formula  space group  theory  remark  formation energy referenced to the Pmm2 phases of GeSc2Se2Te2 and GeBi2Se2Te2 [meV atom⁻¹]
GeScBiSe2Te2  Pmm2  revTPSS  doubtful: it includes the strain energy of another functional's geometry  4.067